Simulation summary

| formula | space group | functional | second-order elastic constant C46 [GPa] |
|---|---|---|---|
| Ni2Sb3Te | Pm | DFT (r2SCAN) | -3.8 |